DFT results

GFN1-xTB (tight binding) predicts that Mo$_{3}$SSe$_{5}$ [Cm, monoclinic] (remark: doubtful) has an electron band mass of 0.85 m0. GLLB-SC gives C$_{5}$N$_{4}$ [R3c, rhombohedral] (remark: doubtful) an electron band mass of 4.65 m0. PBEsol gives RbCdBiBr6 [P312] (remark: doubtful: two programs disagree under PBEsol) an electron band mass of 0.68 m0. r2SCAN+SOC predicts that Lu$_{8}$O$_{8}$H$_{7}$F [R3m, rhombohedral] (at a pressure of 5 GPa) has an electron band mass of 0.86 m0. LAK gives LiHTe [Pmc2$_{1}$, orthorhombic] (biaxial ε$_{∥}$ = +2.25%, (100) plane) (remark: doubtful) an electron band mass of 0.49 m0. HSE06 gives KRhSe2 [R-3m] (-1% uniaxial strain along [0001]) an electron band mass of 0.32 m0. r2SCAN predicts that Ag$_{2}$CdGeS$_{3}$Te [P1, triclinic] has an electron band mass of 0.13 m0. r2SCAN+D3(BJ) gives CaSn$_{3}$Zn$_{2}$O$_{6}$ [Cmm2, orthorhombic] an electron band mass of 0.73 m0. HSE06+D3 predicts that carbon disulfide [P4$_{2}$/mnm, tetragonal] (at a pressure of 4 GPa) has an electron band mass of 0.73 m0. r2SCAN gives Cs$_{2}$KHS$_{2}$O$_{8}$ [C2/m, monoclinic] an electron band mass of 0.49 m0. WC gives Sr2BiSbO6 [C2/m] an electron band mass of 0.44 m0. r2SCAN+D3(BJ) gives α-nitrogen (N) (remark: doubtful: the pseudopotential, basis or grid may have caused an error) an electron band mass of 1.72 m0. PBEsol predicts that Pb$_{2}$ZrSnO$_{6}$ [Pmm2, orthorhombic] (+2% biaxial (001) strain at constant perpendicular cell length) has an electron band mass of 0.37 m0. r2SCAN predicts that La2AlGaO6 [R-3] has an electron band mass of 1.21 m0. HSE06+D3 predicts that CdI2-type hafnium disulfide (uniaxial strain ∥ [0001]: -1%) has an electron band mass of 0.59 m0. LDA gives SrGeTe2 [P4/mmm] an electron band mass of 0.14 m0. mBEEF gives CaNaAuGeS4 [C2] (-1.5% biaxial strain in the (010) plane) an electron band mass of 0.63 m0. PBEsol gives GaAlPAs [P3m1, trigonal] (+3% biaxial (0001) strain at constant perpendicular cell length) an electron band mass of 0.08 m0. r2SCAN predicts that PbSnMgTe$_{3}$ [C2/m, monoclinic] (ordered C2 structure with 57% unlike-atom pairs) has an electron band mass of 0.26 m0. r2SCAN predicts that Ca$_{4}$AgAuO$_{6}$ [Cmcm, orthorhombic] (at a pressure of 20 GPa) (remark: doubtful: the result may have an error that comes from the set-up or the analysis) has an electron band mass of 0.76 m0. MGGAC gives Rb2GeClBr5 [I4mm] an electron band mass of 0.52 m0. mTASK predicts that BeCdHgSe$_{3}$ [P3m1, trigonal] has an electron band mass of 0.14 m0. mBJ gives MgHgZnS$_{3}$ [P3m1, trigonal] an electron band mass of 0.28 m0. PBEsol gives hexagonal Ge$_{2}$Bi$_{2}$Te$_{5}$ (biaxial ε$_{∥}$ = -1.6%, (0001) plane) an electron band mass of 0.16 m0. mBJ predicts that H6InGaN2F6 [Cm] has an electron band mass of 0.70 m0. PBEsol gives CsRbNaAs [P6$_{3}$mc, hexagonal] (at a pressure of 2 GPa) an electron band mass of 0.15 m0. r2SCAN gives Sr$_{2}$CaBN$_{3}$ [P4/mmm, tetragonal] an electron band mass of 0.33 m0. r2SCAN gives cesium dichlorobromide [P6$_{3}$/mmc, hexagonal] (biaxial ε$_{∥}$ = +2%, (0001) plane) an electron band mass of 2.38 m0. r2SCAN+D3(BJ) predicts that C4H5ClN2O4 [P21/c] (remark: doubtful) has an electron band mass of 6.31 m0. r2SCAN predicts that K2NiF4-type Ba$_{2}$ZrO$_{4}$ (+4.5% shear deformation between [001] and [100]) (remark: doubtful) has an electron band mass of 0.56 m0. PBEsol gives CaSnTeO$_{6}$ [P312, trigonal] (+3% strain along [1$\bar{1}$00], no Poisson relaxation) an electron band mass of 0.40 m0. PBEsol gives MgCd$_{4}$Zn$_{2}$Te$_{7}$ [Imm2, orthorhombic] an electron band mass of 0.08 m0.